Calculated properties

DFT (r2SCAN) run on S substituting for Si at the (011) twin boundary in MnP-type NiSi, one solute atom per 0.66 nm² (remark: not checked against measurements) finished: segregation energy from a substitutional site in bulk NiSi (negative if bound) (most stable site) = -0.22 eV